Computed values

TiGeO4 (Cmmm) | DFT-PBEsol (remark: doubtful: two programs disagree under PBEsol) | ν (Hill average) 0.272 | aggregate compressional wave velocity V_P 8.695 km/s
cubic perovskite KOsO3 | hybrid DFT (HSE06) | ν (Hill average) 0.297 | aggregate compressional wave velocity V_P 6.811 km/s | transverse wave speed c_T in a polycrystalline solid 3.659 km/s | Debye temperature from elastic constants 538.1 K